Computed values

nickel chromium aluminum oxide Ni2CrAl3O8 (space group R-3m, No. 166); r2SCAN meta-GGA; net moment: 0.50 μB per atom
magnesium cadmium oxide MgCd3O4 (space group Cmmm, No. 65), Immm site ordering; GGA-PBEsol; volume: 12.1 Å³ per atom
Nb2GaC MAX phase (space group P63/mmc), +1% uniaxial strain along [0001]; r2SCAN meta-GGA; lattice constant a: 3.127 Å; lattice constant c: 13.69 Å; density: 7.665 g/cm³; mean distance to the nearest neighbour: 2.349 Å; shortest distance from Ga to its first shell of neighbours: 2.838 Å; longest distance from Ga to its first shell of neighbours: 3.127 Å [measured: unstrained Nb2GaC (Cr2AlC type, P63/mmc): a = 3.131 Å; unstrained Nb2GaC (P63/mmc): density = 7.73 g/cm³ (theoretical density from lattice parameters)]
LiAgC2 (space group P-6m2); r2SCAN meta-GGA; bulk modulus: 44 GPa
intermetallic ZrTi2MoZn2 (space group Cmmm, No. 65), uniaxial strain ε = +1.5% along [001]; r2SCAN meta-GGA; density of states within about 0.2 eV of the Fermi level: 0.861 states/eV per atom; energy relative to the unstrained cell: 1.140 meV/atom; uniaxial stress, positive in tension: 1.379 GPa
intermetallic W2CoAl3 (space group R-3m, No. 166), -3% equibiaxial strain in (0001); PET-OMAD-S (machine-learned potential); energy relative to the unstrained cell: 31.98 meV/atom; mean in-plane stress, positive in tension: -13.31 GPa
TlH2N (space group P21/m, No. 11), (001)-plane biaxial strain: +1.5%, cell clamped out of plane; vdW-DF2 (remark: doubtful: a control may not isolate what it is meant to, or may not be quite as described); hole mass (harmonic mean over directions): 0.858 m_e
HfZrMoTiO8 (space group P222, No. 16), uniaxial strain ε = +1.6% along [010]; HSE06 hybrid DFT; net moment: 0.17 μB per atom
KHBr2 (space group I4/mcm), +1.5% shear strain between [001] and [100]; GW (G0W0 from r²SCAN); theoretical smallest direct gap: 6.963 eV
intermetallic Fe2CoPt3 (space group Cmmm, No. 65); GGA-PBEsol; energy of formation: -0.16 eV per atom
tungsten oxide WO3 (space group Pbcn, No. 60), -2% equibiaxial strain in (001); HSEsol (remark: doubtful); hole mass (harmonic mean over directions): 1.537 m_e
C15 ZrCo2; EAM (force field); shear modulus (Hill average): 64.02 GPa; Young's modulus (Hill average): 169.8 GPa; elastic constant C11: 228.1 GPa; elastic constant C12: 129.6 GPa; elastic constant C44: 76.33 GPa; Poisson's ratio (Hill average): 0.326 [measured: C11 = 233 GPa]